[r2SCAN on HSE06 geometries] alpha-aluminium oxide in R-3c, no. 167, V_Al-Hf_Al associate, charge state -3, total spin 1/2, approximate point group C1: net spin on all the Al atoms = 0.04 electrons, net spin on all the Hf atoms = 0.67 electrons, net spin on all the O atoms = 0.29 electrons
[DD-PBE0 on HSE06 geometries] wurtzite aluminium nitride in P63mc, no. 186, V_N-Mg_Al associate, spin-1/2 center with charge +1, near-Cs symmetry: net spin on all the Al atoms = 0.57 electrons, net spin on all the Mg atoms = 0.15 electrons, net spin on all the N atoms = 0.27 electrons